underdense amorphous InGaZnO4 of density 4.75 g/cm³, In atom (with a share of the trapped electrons; neighbours O at 2.13, 2.13 and 2.22 Å; nearest metal Zn at 2.64 Å; 1.95 Å from the defect) at an O vacancy holding one H (charge -1; as H on metal; the missing O was bonded to 1 In, 1 Ga and 1 Zn; nearest metals In at 2.0 Å, Zn at 2.0 Å, Ga at 2.0 Å, Ga at 3.0 Å and Zn at 3.7 Å) | HSE06 ΔSCF on r2SCAN geometries (remark: not checked against measurements; a learned potential made the glass; it may ionize in a larger cell; metals trap two of the electrons, and in HSE06 such forms are almost never as stable as charge +1; without the cell's charged background, about 0.2 eV higher per unit of positive charge) | In 3d core-level shift (CLS) from the mean In binding energy in the pristine film: -1.31 eV
amorphous multicomponent oxide with In, Ga and Zn cations in a mole ratio of 10:1:1, In atom (with a share of the trapped electrons; neighbours O at 2.10, 2.13, 2.16 and 2.35 Å; nearest metal In at 2.83 Å; 3.87 Å from the defect) at interstitial H (charge -1; as a hydroxyl; nearest metals Ga at 2.4 Å, In at 2.8 Å, In at 3.0 Å, In at 3.1 Å and In at 3.1 Å) | r2SCAN ΔSCF (remark: not checked against measurements; a learned potential made the glass; metals trap two of the electrons, and in HSE06 such forms are almost never as stable as charge +1; includes a lasting rearrangement of the glass; without the cell's charged background, about 0.2 eV higher per unit of positive charge) | In 3d core-level shift (CLS) from the mean In binding energy in the pristine film: -0.12 eV
amorphous HfO2 on amorphous InGa3Zn2O8, In atom (bonded to 3 O at 2.08 to 2.16 Å and 1 N at 2.16 Å; bonded to the added N; 6.0 Å into the amorphous InGa3Zn2O8 from the interface) at an O vacancy with added N (charge -1; 6.2 Å into the amorphous InGa3Zn2O8 from the interface) in a stack | PBEsol ΔSCF on HSE06 geometries (remark: atoms' shifts narrowly missed their lab check; one small model of the interface; includes a wider rearrangement of the stack) | In 3d binding energy shift relative to the average inside the defect-free amorphous InGa3Zn2O8: -0.06 eV | In 3d ΔBE (initial-state part, ref. mean BE inside a-InGa3Zn2O8 without the defect): 0.07 eV | final-state term in ΔEB(In 3d), taking the interior mean of the defect-free amorphous InGa3Zn2O8 as zero: -0.13 eV
bixbyite In2O3, interstitial H, charge +1, atom: In with 6 O at 2.08 to 2.68 Å, 3.7 Å from the defect | PBEsol ΔSCF on r2SCAN geometries (remark: such values missed their lab check, which had only other elements) | In 3d core-level shift relative to the same site in the perfect crystal: 0.61 eV | In 3d XPS chemical shift vs. the mean of all indium sites in the defect-free crystal: 0.62 eV
amorphous In-Zn oxide (In:Zn = 5:1), In atom (with a share of the trapped electrons; neighbours O at 2.08, 2.20, 2.21 and 2.28 Å; nearest metal Zn at 2.98 Å; 2.12 Å from the defect) at an O vacancy (charge 0; the missing O was bonded to 4 In; nearest metals In at 2.0 Å, In at 2.1 Å, In at 2.3 Å, In at 2.4 Å and In at 3.5 Å) | r2SCAN ΔSCF (remark: not checked against measurements; a learned potential made the glass; it may ionize in a larger cell) | In 3d core-level shift (CLS) from the mean In binding energy in the pristine film: -0.60 eV
ZB InP, P self-interstitial, charge +1, atom: In with 3 P at 2.45 to 2.48 Å, part of the defect | r2SCAN ΔSCF (remark: such values missed their lab check, which had only other elements; one k-point can split like atoms by about 0.3 eV) | In 3d core-electron binding energy shift (ΔCEBE) relative to the pristine lattice: 0.60 eV | initial-state contribution to the In 3d core-level shift relative to the perfect crystal: 0.67 eV | core-hole screening component of the indium 3d XPS chemical shift vs. the defect-free crystal: -0.07 eV
amorphous In-Zn mixed oxide with a molar In-to-Zn ratio of 2:1, metal with a share of the trapped electrons at an O vacancy (charge 0) | HSE06 ΔSCF on r2SCAN geometries (remark: not checked against measurements; a learned potential made the glass; some sites may ionize in a larger cell) | In 3d ⟨ΔEb⟩ over 7 In sites (zero at the mean In binding energy of the film without defects): -0.35 eV | minimum In 3d core-level binding-energy shift over 7 In sites (relative to the In mean in the defect-free film): -1.11 eV | highest indium 3d binding-energy shift among the 7 sites occupied by indium, with that element's mean in the defect-free film taken as zero: 0.02 eV | 1σ scatter in ΔEB(In 3d) over 7 sites where the atom is In: 0.39 eV
amorphous In-Ga-Zn oxide (In:Ga:Zn = 2:1:1), In atom (neighbours O at 2.10, 2.12, 2.12, 2.23, 2.42 and 2.52 Å; nearest metal Zn at 3.27 Å; 3.18 Å from the defect) at interstitial H (charge +1; as a hydroxyl; nearest metals Zn at 2.5 Å, In at 2.7 Å, In at 2.8 Å, In at 3.2 Å and In at 3.2 Å) | r2SCAN ΔSCF (remark: not checked against measurements; a learned potential made the glass; without the cell's charged background, about 0.2 eV higher per unit of positive charge) | In 3d core-level shift (CLS) from the mean In binding energy in the pristine film: 0.00 eV
amorphous In-Ga mixed oxide with a molar In-to-Ga ratio of 1:1, In atom (neighbours O at 2.06, 2.07, 2.10, 2.10 and 2.42 Å; nearest metal Ga at 3.02 Å; 3.28 Å from the defect) at interstitial H (charge +1; as a hydroxyl; nearest metals In at 2.7 Å, In at 2.7 Å, In at 2.7 Å, Ga at 3.0 Å and In at 3.3 Å) | HSE06 ΔSCF on r2SCAN geometries (remark: not checked against measurements; a learned potential made the glass; without the cell's charged background, about 0.2 eV higher per unit of positive charge) | In 3d core-level shift (CLS) from the mean In binding energy in the pristine film: 0.19 eV
amorphous In-Ga-Zn oxide (In:Ga:Zn = 2:2:1), In atom (with a share of the trapped electrons; neighbours O at 2.06, 2.13 and 2.32 Å; nearest metal In at 2.83 Å; 2.84 Å from the defect) at interstitial H (charge -1; as a hydroxyl; nearest metals Ga at 2.4 Å, Zn at 2.4 Å, Ga at 2.6 Å, In at 2.8 Å and Zn at 2.9 Å) | r2SCAN ΔSCF (remark: not checked against measurements; a learned potential made the glass; it may ionize in a larger cell; metals trap two of the electrons, and in HSE06 such forms are almost never as stable as charge +1; without the cell's charged background, about 0.2 eV higher per unit of positive charge) | In 3d core-level shift (CLS) from the mean In binding energy in the pristine film: -0.54 eV
a-SiO2 on a-InGaZnO4 (model 2), In atom (bonded to 6 O at 2.09 to 2.42 Å; 6.1 Å into the amorphous InGaZnO4 from the interface) in a stack | r2SCAN ΔSCF on HSE06 geometries (remark: atoms' shifts narrowly missed their lab check; one small model of the interface) | core-level shift (CLS) of In 3d from its mean binding energy at interior sites of the amorphous InGaZnO4: 0.42 eV
a-Al2O3/bixbyite In2O3(001), In atom (bonded to 5 O at 2.06 to 2.38 Å; 2.5 Å from the defect's centre; 0.9 Å into the bixbyite In2O3 from the interface) at an O vacancy (charge +2; 1.2 Å into the amorphous Al2O3 from the interface) in a stack | r2SCAN ΔSCF on HSE06 geometries (remark: atoms' shifts narrowly missed their lab check; one small model of the interface) | core-level In 3d binding-energy shift (relative to the mean line inside the bixbyite In2O3 without the defect): 1.14 eV